First-principles data

| Crystal | Space group | Case | Method | Remark | Result |
|---|---|---|---|---|---|
| ScIn₃GaN₅ | Imm2 | - | MACE-MPA-0 (machine-learned potential) | without LO-TO splitting | top optical phonon 606 cm-1 |
| InGa₅N₂As₄ | Pm | antimony substituting for arsenic (site 3 of 4), 1-in-8 replacement | r²SCAN | - | lattice constant a 6.644 Å; lattice constant b 3.796 Å; lattice constant c 9.374 Å; mean distance from the doped site to its 4 nearest neighbours 2.578 Å; change in volume per atom 2.252 % |
| Cs2PdH2 | Pnnm | (001) surface, 10.8 Å film | HISS+SOC | - | ionization energy 3.30 eV |
| Li₂PbGeSe₄ | I4̄2m | - | optB86b-vdW | - | calculated band gap 1.54 eV |
| CuGaAl | P4/nmm | (100) surface plane, film thickness 4.1 Å | SevenNet-0 (machine-learned potential) | - | surface energy 0.83 J/m2 |
| PtCu₃ | Pm3̄m | cadmium substituting for platinum, 1-in-8 replacement | r²SCAN | doubtful | density of states within about 0.4 eV of the Fermi level 0.322 states/eV per atom |
| AgCo4MnTe8 | F-43m | - | MACE-MPA-0 (machine-learned potential) | - | energy of formation -0.16 eV/atom |
| YMo2Si2C | P4/mmm | neutral Y interstitial, 48-atom cell | r²SCAN | - | density of states within about 0.4 eV of the Fermi level 0.501 states/eV per atom |
| Pb₃S₂Se | Immm | - | HSE06 | - | energy of formation -0.58 eV/atom |
| BaPd₆Ge₄ | P6̄m2 | zinc substituting for germanium (9-fold site), 1-in-12 replacement | SG4 | - | density of states within about 0.4 eV of the Fermi level 0.416 states/eV per atom |
| MoSi2-type Ti2Pd | I4/mmm | - | mBEEF | - | density of states within about 0.2 eV of the Fermi level 0.590 states/eV per atom; mean Fermi velocity 4.512 10⁵ m/s |
| delta′-dititanium nitride | - | (101) surface plane, film thickness 11.2 Å | LDA | - | work function 2.71 eV |